Simulation summary

Within transition-state theory on HSE06-D3(BJ)//r2SCAN+rVV10, the reaction C6H6N* + H2O → aniline + OH* at a full inhibitor layer of aniline (bound by aniline + OH* → C6H6N* + H2O; 4.2 per nm²) on amorphous HfO2 with 6.7 OH/nm² (1.19 nm² cell, gas at 10 Pa) (remark: r2SCAN+rVV10 missed its lab check on layers' densities and losses; a higher saddle may lie on the way; one patch of a glass that a learned potential made; the loss may only thin the layer) is found to have a lg(r_net / s⁻¹) per site, competing pathways excluded, T = 150 °C of 2.2, a lg(r_net / s⁻¹) per site, competing pathways excluded, T = 250 °C of 1.9, a lg(r_net / s⁻¹) per site, competing pathways excluded, T = 350 °C of 1.7 and a lg(r_net / s⁻¹) per site, competing pathways excluded, T = 450 °C of 1.6.